Calculated properties

[r²SCAN] Ca2ScO3 (I4/mmm): volume = 12.7 Å3/atom
[HSE06] PdMo2O8 (Pnnm): magnetic moment per atom = 0.00 Bohr magnetons per atom
[HSE06+D3] BiSbSe2S (Pnma): calculated energy band gap = 1.25 eV
[r²SCAN] Na2TiMo3N6 (P63/mcm): formation energy = -0.88 eV/atom
[the study of doping limits (r²SCAN, against HSE06's band edges)] Sr2ZrTiN4 (P4/nmm): EF − EV at the p-type doping limit = 0.39 eV, n-type doping limit below the CBM = -1.23 eV
[r²SCAN] Ni6Ag3Zn2In13 (P3m1): modulus of rigidity (G) = 36 GPa, tensile modulus = 96 GPa
[r²SCAN] In2Zr8N9 (P-6m2): magnetic moment per atom = 0.00 Bohr magnetons per atom
[r²SCAN+rVV10] Ca3In2S4 (P-3m1): magnetic moment per atom = 0.00 Bohr magnetons per atom
[r²SCAN] IrBi2 (Pa-3), (100) surface plane: E_ads(H) from r2SCAN = -0.22 eV, energy of adsorption of CO (r²SCAN meta-GGA) = -1.37 eV, r²SCAN adsorption energy difference ΔE_H − ΔE_CO = 1.15 eV
[r²SCAN] Y3Pd8Si8 (P4/mmm): volume = 17.6 Å3/atom
[r²SCAN] Rb4Ba4TiNb2WO15(O2) (P1): volume = 18.5 Å3/atom
[PBEsol] RbAlTh2Ti2O10 (P21/c): incompressibility = 89 GPa
[DD-r²SCANH with spin-orbit coupling] Sr5MgAl2(BO3)6 (R-3): DD-r2SCANH minimum direct gap minus fundamental gap = 0.00 eV
[r²SCAN] HfPd4PtAu4 (Cmmm), (010) surface plane: vacuum work function = 5.24 eV
[the study of a defect (r²SCAN, against HSE06's band edges)] La5Y3O12 (Pm), oxygen vacancy: oxygen vacancy formation energy (oxygen-poor limit, EF at midgap) = -2.09 eV
[r²SCAN+rVV10] La4Sb3F3 (R-3m): mass density = 6.42 g/cm^3, cohesive energy Ec = 5.44 eV/atom